crystal; space group; system; functional; remark; result
trigonal CsMnVCl6; P312; neutral vanadium self-interstitial, supercell of 27 atoms; HSE12; -; "total magnetic moment per cell 26 μ_B; maximum site-projected spin moment 4.606 μ_B"
Ti2VSn; -; (110)-oriented film, ≈12-Å-thick layer with the outermost Sn substituted by Ge, indices in the ordered crystal's lattice basis; BEEF-vdW; -; "spin polarisation of the electronic states near the Fermi level -17.85 %; maximum site-projected spin moment 1.431 μ_B"
D024 TiPt3; -; Na-for-Pt substitution (site 1 of 2), 8.33% Na-doped; optB86b-vdW; doubtful: the average over energy may be far from the value at the Fermi level itself, and can even change the other way; density of states N(E) averaged over approximately EF ± 0.4 eV 0.577 states/eV per atom
La3B2N4; -; (100)-oriented film, with a thickness of about 7 Å; HISS; doubtful: this k-mesh is coarse for a metal; E_vac − EF 2.84 eV
RaBiO2I; Cmcm; -; HISS; -; theoretical energy gap 4.34 eV
MoRh2Ni; Amm2; -; r2SCAN; -; "cell length a 4.261 Å; b-axis length 5.383 Å; c-axis lattice parameter 9.274 Å; ρ 11.25 g/cc; average nearest-neighbour interatomic distance 2.613 Å; mean interatomic distance between nickel and its 12 nearest neighbouring atoms 2.653 Å"
tetragonal MgPd5Zn2; I4/mmm; (100) surface plane, film 10.2 angstroms in thickness; PBEsol; -; E_vac − EF 4.60 eV
VPd; P4/mmm; (110) surface, 9.4 Å film; HSE06; -; theoretical energy gap 0.00 eV
HfZrSbAs; P-3m1; Si substituting for As (next to 6 Zr), 1 in 8; HSE06; -; density of states N(E) averaged over approximately EF ± 0.4 eV 0.267 states/eV per atom
AsP; P2/m; sheet, 1 layer; rVV10; -; electron affinity χ 4.08 eV
Ti2Co3NiSiGe3; P1; -; PET-OMat-S (machine-learned potential); -; incompressibility 153 GPa
trigonal Cu2FeAlO4; P-3m1; -; BEEF-vdW; doubtful: it includes the strain energy of another functional's geometry; enthalpy of formation -1.51 eV/atom
V8Rh; I4/mmm; neutral V vacancy (next to 8 V), 27-atom cell; vdW-DF3-opt2; -; density of states N(E) averaged over approximately EF ± 0.4 eV 1.173 states/eV per atom
triclinic Ba9In4N; P-1; neutral missing In atom, 28-atom cell, chemical potentials of the pure elements; PBEsol; -; E_f 1.03 eV
monoclinic K2Ge2F4ICl; Pm; -; PBEsol; -; cell volume per atom 25.3 Å^3/atom
Ti2NiZn5; I4/mmm; (100) surface, 7.7 Å film; r2SCAN; doubtful; E_vac − EF 4.04 eV